reaction Ti(CH3)2Cp2(g) + SiH3N(CH3)2(g) → TiSi(s) + 16/7 CpH(g) + HN(CH3)2(g) + H2(g) + 4/7 CH4(g) / rev-vdW-DF2 (remark: this method missed its lab check, putting depositions too far uphill) / electronic energy of reaction: 0.77 eV / reaction free energy ΔG(T = 200 °C, pi = 1 bar for each gas): -1.11 eV / reaction free energy ΔG(T = 300 °C, pi = 1 bar for each gas): -1.49 eV / reaction free energy ΔG(T = 400 °C, pi = 1 bar for each gas): -1.86 eV
the reaction Co(EtCp)2(g) + 5 CH3CH2OH(g) → Co(s) + 5 CH3CHO(g) + 7 C2H4(g) / optB88-vdW//rev-vdW-DF2 (remark: this method missed its lab check, putting depositions too far uphill) / electronic energy of reaction: 5.92 eV / reaction free energy ΔG(T = 200 °C, pi = 1 bar for each gas): 0.22 eV / reaction free energy ΔG(T = 300 °C, pi = 1 bar for each gas): -0.79 eV / reaction free energy ΔG(T = 400 °C, pi = 1 bar for each gas): -1.80 eV